DFT results

Formula & Symmetry & Case & Functional & Remark & Surface energy [J/m2] \\
\hline
(001) orthorhombic Ta2Pd surface & Fmmm & slab thickness = 12.8 Å & MS0 & doubtful: it includes the strain energy of another functional's geometry & 3.5 \\
(110) monoclinic RbSb2 surface & C2/m & slab thickness = 15.9 Å & HISS & doubtful: it includes the strain energy of another functional's geometry & 0.6 \\